With PBE+D4, we obtain for a neutral native phosphorus interstitial (P<sub>i</sub>) in CuPt-ordered In<sub>2</sub>PAs in #160 (pure-element reservoirs, 28-atom supercell) (remark: doubtful: it includes the strain energy of another functional's geometry) a formation energy of 2.7 eV.